| crystal | system | functional | remark | result |
|---|---|---|---|---|
| Si on Ru's site in amorphous Ru50Ti50 | mean over sites | r2SCAN | not checked against measurements; a learned potential made the glass; sites were chosen for an easy hop of the host's atom | vacancy binding energy, Eb, with a neighbouring Ru vacancy (positive if attractive) -0.11 eV; Em into a neighbouring V_Ru 0.58 eV |
| Zn_Ru substitutional defect in amorphous Ru50Ta50 | averaged over sites | RPBE on r2SCAN geometries | not checked against measurements; a learned potential made the glass; only 2 sites gave a value; sites were chosen for an easy hop of the host's atom | vacancy binding energy, Eb, with a neighbouring Ru vacancy (positive if attractive) -0.12 eV; Em into a neighbouring V_Ru 0.40 eV |
| Ru-site V in amorphous Ru46W28N26 | averaged over sites | PBEsol on r2SCAN geometries | not checked against measurements; a learned potential made the glass; some hops don't start from their lowest state; some hops differ from the host atom's; only 2 sites gave a value; sites were chosen for an easy hop of the host's atom | vacancy binding energy, Eb, with a neighbouring Ru vacancy (positive if attractive) 0.06 eV |
| Ag_Ru substitutional defect in amorphous Ru46W28N26 | averaged over sites | r2SCAN | not checked against measurements; a learned potential made the glass; only 1 site gave a value; sites were chosen for an easy hop of the host's atom | vacancy binding energy, Eb, with a neighbouring Ru vacancy (positive if attractive) 0.71 eV; Em into a neighbouring V_Ru 0.11 eV |